First-principles data

At the transition-state theory on rev-vdW-DF2 on r²SCAN+rVV10 geometries level, an isolated C atom on unsupported monolayer WSe2 (1H phase) with one upper-surface Se vacancy (remark: not checked against measurements; bonds of the sheet break open; only between two bound sites, not for getting free; rough, by a factor of ten or more; no tunnelling) shows a log10 of the rate of crossing the barrier through the sheet in s⁻¹ (from where it lands from above, 25 °C) of -69.7 and a log10 of the rate of crossing the barrier through the sheet in s⁻¹ (from where it lands from above, 400 °C) of -23.6.
At the transition-state theory on RPBE-D3(0) on r²SCAN+rVV10 geometries level, one He atom on free-standing graphene with a divacancy whose 4 rim atoms each carry one H (remark: not checked against measurements; rough, by a factor of ten or more; no tunnelling) shows a log10 of the rate of crossing the barrier through the sheet in s⁻¹ (per opening, from the gas at 1 bar, 25 °C) of -24.7 and a log10 of the rate of crossing the barrier through the sheet in s⁻¹ (per opening, from the gas at 1 bar, 400 °C) of -7.2.
According to transition-state theory on RPBE-D3(0) on r²SCAN+rVV10 geometries, graphene (free-standing) with a divacancy whose 4 rim atoms are N instead of C, plus one F atom (remark: not checked against measurements; the atom probably desorbs more easily than it passes; rough, by a factor of ten or more; no tunnelling) has a log10 of the rate of crossing the barrier through the sheet in s⁻¹ (from where it lands, 25 °C) of -25.7 and a log10 of the rate of crossing the barrier through the sheet in s⁻¹ (from where it lands, 400 °C) of -4.4.
At the transition-state theory on r²SCAN+rVV10 level, one H atom on free-standing graphene with a divacancy rebuilt as three pentagons and three heptagons (remark: not checked against measurements; bonds of the sheet break open; rough, by a factor of ten or more; no tunnelling) shows a log10 of the rate of crossing the barrier through the sheet in s⁻¹ (from where it lands, 25 °C) of -31.3, a log10 of the prefactor for crossing the barrier through the sheet in s⁻¹ (from where it lands, 25 °C) of 13.8, a log10 of the rate of crossing the barrier through the sheet in s⁻¹ (from where it lands, 400 °C) of -6.5 and a log10 of the prefactor for crossing the barrier through the sheet in s⁻¹ (from where it lands, 400 °C) of 13.5.
According to transition-state theory on r²SCAN+rVV10, one Cl atom on free-standing monolayer 1H-MoS2 with two S vacancies, one in each face and as close as they can be (remark: not checked against measurements; bonds of the sheet break open; rough, by a factor of ten or more; no tunnelling) has a log10 of the rate of crossing the barrier through the sheet in s⁻¹ (from where it lands, 25 °C) of -43.5, a log10 of the prefactor for crossing the barrier through the sheet in s⁻¹ (from where it lands, 25 °C) of 12.5, a log10 of the rate of crossing the barrier through the sheet in s⁻¹ (from where it lands, 400 °C) of -12.3 and a log10 of the prefactor for crossing the barrier through the sheet in s⁻¹ (from where it lands, 400 °C) of 12.5.
According to transition-state theory on rev-vdW-DF2 on r²SCAN+rVV10 geometries, one Ne atom on free-standing monolayer 1H-MoSe2 with one Se vacancy in the upper face (remark: not checked against measurements; bonds of the sheet break open; new bonds form within the sheet; rough, by a factor of ten or more; no tunnelling) has a log10 of the rate of crossing the barrier through the sheet in s⁻¹ (per opening, from the gas at 1 bar, 25 °C) of -100.6 and a log10 of the rate of crossing the barrier through the sheet in s⁻¹ (per opening, from the gas at 1 bar, 400 °C) of -41.0.
According to transition-state theory on rev-vdW-DF2 on r²SCAN+rVV10 geometries, one N2 molecule on an unsupported monolayer of h-BN perforated by an N-centred four-atom vacancy cluster with 6 singly H-capped rim atoms (remark: not checked against measurements; rough, by a factor of ten or more; no tunnelling) has a log10 of the rate of crossing the barrier through the sheet in s⁻¹ (per opening, from the gas at 1 bar, 25 °C) of -18.8 and a log10 of the rate of crossing the barrier through the sheet in s⁻¹ (per opening, from the gas at 1 bar, 400 °C) of -5.5.
At the transition-state theory on rev-vdW-DF2 on r²SCAN+rVV10 geometries level, one Si atom on free-standing monolayer h-BN with a single B vacancy whose 3 rim atoms are replaced by O (remark: not checked against measurements; bonds of the sheet break open; the atom probably desorbs more easily than it passes; rough, by a factor of ten or more; no tunnelling) shows a log10 of the rate of crossing the barrier through the sheet in s⁻¹ (from where it lands, 25 °C) of -22.1 and a log10 of the rate of crossing the barrier through the sheet in s⁻¹ (from where it lands, 400 °C) of -2.8.
According to transition-state theory on RPBE-D3(0) on r²SCAN+rVV10 geometries, a lone Br atom on free-standing monolayer h-BN with one B vacancy whose 3 bordering atoms are exchanged for O (remark: not checked against measurements; bonds of the sheet break open; the atom probably desorbs more easily than it passes; rough, by a factor of ten or more; no tunnelling) has a log10 of the rate of crossing the barrier through the sheet in s⁻¹ (from where it lands, 25 °C) of -68.4 and a log10 of the rate of crossing the barrier through the sheet in s⁻¹ (from where it lands, 400 °C) of -24.2.
At the transition-state theory on r²SCAN+rVV10 level, one O atom on free-standing monolayer 1H-MoS2 with one S vacancy in the upper face (remark: not checked against measurements; bonds of the sheet break open; the guest pulls one of the sheet's atoms from its place; assumes that the spin changes freely; rough, by a factor of ten or more; no tunnelling) shows a log10 of the rate of crossing the barrier through the sheet in s⁻¹ (from where it lands from above, 25 °C) of -94.8, a log10 of the prefactor for crossing the barrier through the sheet in s⁻¹ (from where it lands from above, 25 °C) of 13.0, a log10 of the rate of crossing the barrier through the sheet in s⁻¹ (from where it lands from above, 400 °C) of -34.8 and a log10 of the prefactor for crossing the barrier through the sheet in s⁻¹ (from where it lands from above, 400 °C) of 13.0.